Simulation summary

Within DFT-r2SCAN, K2MgGeSe4 (space group I-42m, no. 121) (biaxial ε∥ = +1.2%, (110) plane) (remark: without LO-TO splitting) is found to have a highest optical phonon frequency at Γ of 306 cm-1.
Within HSE06+D3, Ga2Br4ICl (space group Cm, no. 8) (remark: without LO-TO splitting) is found to have a highest optical phonon frequency at Γ of 262 cm-1.